Task: estimate the r2SCAN meta-GGA result for intermetallic SrIrGa₂ (space group R3̄m).
Answer: Vzz(Ir) 13.3 ×10²¹ V/m² and electric field gradient asymmetry η at the iridium nucleus 0.00

Q: What does r2SCAN meta-GGA give for NaBa3IrO6 (space group R-3c)?
A: The Vzz(Ir) is 23.5 ×10²¹ V/m², the electric field gradient asymmetry η at the iridium nucleus is 0.15, the magnitude of CQ(Ir) is 464 MHz and the max. NQR freq. (Ir) is 233 MHz.

Task: estimate the r2SCAN meta-GGA result for the 193Ir Mössbauer spectrum of Ir2TaAl (space group P4/mmm).
Answer: Mössbauer quadrupole splitting of iridium 0.57 mm/s, Vzz(Ir) 3.67 ×10²¹ V/m² and electric field gradient asymmetry η at the iridium nucleus 0.00

Q: What does r2SCAN with HSE06 band edges give for a Mo interstitial defect (Moᵢ) in C-type Sc₂O₃ (remark: further charges may be stable)?
A: The ε(+3/+2) − Ev is 2.89 eV, the Ec − ε(+3/+2) is 2.81 eV, the ε(+2/+1) − Ev is 2.90 eV and the Ec − ε(+2/+1) is 2.80 eV.